Computed values

Q: What does r²SCAN give for AsCuMg [#62]?
A: The crystal density is 5.56 g/cm³, the energy above the convex hull of competing phases is 13 meV atom⁻¹ and the cohesive energy of the solid is 3.26 eV/atom.